DFT results

Calculations on Co on Al's site in wurtzite AlN (P63mc) (charge -1, spin 3/2, about C3v symmetry, nucleus: N with 3 Al at 1.84 Å and 1 Co at 2.03 Å, 2.03 Å from the atom with the most spin) with hybrid DFT (HSE06) yield a principal ¹⁴N hyperfine value (smallest in size) of 2.89 MHz, a principal ¹⁴N hyperfine value (middle in size) of 2.89 MHz, a principal ¹⁴N hyperfine value (largest in size) of 5.21 MHz and a core-polarization part of the isotropic ¹⁴N hyperfine coupling of -0.73 MHz.